DFT results

| Compound | Space group | Case | Functional | Result | experiment |
|---|---|---|---|---|---|
| Zn15AuO12S4 | Cm | - | hybrid DFT (HSE06) | calculated band gap 1.26 eV | - |
| Fe3Co7 intermetallic | C2/m | - | DFT (r2SCAN) | largest atomic moment 3.01 μB; magnetisation 2.28 T; size of the spin polarisation at Fermi level 62 %; lead of parallel spins over the best other order 161 meV per magnetic atom | Fe3Co7 (Im-3m): saturation magnetisation 1.933 T (298 K) |
| titanium oxide (Ti5O) | C2/c | (11-2) surface | DFT (r2SCAN) | surface energy 2.24 J/m² | - |
| ordered Sr0.5Ca0.5O | R-3m | - | hybrid DFT (HSE06) | energy of formation -2.85 eV per atom | - |
| As1 O1 V3 (130) surface | Cmcm | - | DFT (r2SCAN) | surface energy 0.88 J/m² | - |
| strontium zirconium oxide (Sr4ZrO6) | R-3c | - | DFT (r2SCAN) | density 5.15 g/cm³; energy above competing phases 66 meV/atom; cohesive energy 5.91 eV/atom | - |
| Ti3W13 intermetallic | Amm2 | (131) surface | DFT (r2SCAN) | surface energy 3.54 J/m² | - |
| cobalt vanadium selenide (Co2VSe3) | P21/m | (10-1) surface | DFT (r2SCAN) | adsorption energy of H2O by r2SCAN -0.10 eV; adsorption energy of NH3 by r2SCAN -0.07 eV; adsorption energy of H2O less that of NH3 by r2SCAN -0.027 eV | - |
| stannite Cu2ZnSnS4 | - | silver in an interstitial position | the study of a defect (r2SCAN, against HSE06's band edges) | defect's formation energy in mid-gap, under the growth that favours it 1.93 eV; interstitial's formation energy in mid-gap, from its element 1.93 eV | - |
| scandium gallium oxide (Sc5Ga2O2) | Imma | - | DFT (r2SCAN) | shear modulus 47 GPa; Young's modulus 121 GPa | - |
| MnP-type NiSi | Pnma | (010) surface, sites: 1 | RPA, on RPBE's structures | adsorption energy of CO in the RPA -0.78 eV | - |
| hafnium nickel silicide (Hf2Ni3Si) | P63/mmc | (11-22) surface, NM calculation | DFT (r2SCAN) | work function 4.16 eV | - |